First-principles data

The point defect As_Se (site 1 of 7) in monoclinic Cd₅Zn₂Se₇ [Cm] (substituted fraction x = 1/21) was studied in N12 (remark: doubtful: it includes the strain energy of another functional's geometry), where its substitution energy equals 2.0 eV.
The point defect Sn_Al in trigonal Al₂C [P-3m1] (substituted fraction x = 1/18) was studied in PBEsol (remark: doubtful), where its substitution energy equals 1.5 eV.
Within HSE06, the point defect B_C (next to 5 Al) in rhombohedral Al₄Zr₂C₅ [R-3m] (substituted fraction x = 1/15) is found to have a substitution energy of 2.7 eV.
Within r2SCAN+SOC, the point defect Be_Cu in orthorhombic La₂Cu₂O₅ [Pbam] (substituted fraction x = 1/8) (remark: doubtful: it includes the strain energy of another functional's geometry) is found to have a substitution energy of -3.2 eV.
Within r2SCAN+D3(BJ)+SOC, the point defect Sn_As in tetragonal Na₂RaAs₂ [I4/mmm] (substituted fraction x = 1/18) (remark: doubtful: it includes the strain energy of another functional's geometry) is found to have a substitution energy of 1.3 eV.
Within PBEsol, the point defect Mo_Sn in NiAs-type AuSn (substituted fraction x = 1/16) (remark: doubtful) is found to have a substitution energy of 3.5 eV.
Within PBEsol, the point defect Pt_Co in rhombohedral Nb₂Fe₃Co [R-3m] (substituted fraction x = 1/4) is found to have a substitution energy of -0.3 eV.
The point defect Na_Ca in orthorhombic CaSnO₃ (calcium stannate) [Pnma] (substituted fraction x = 1/8) was studied in PBEsol, where its substitution energy equals 5.2 eV.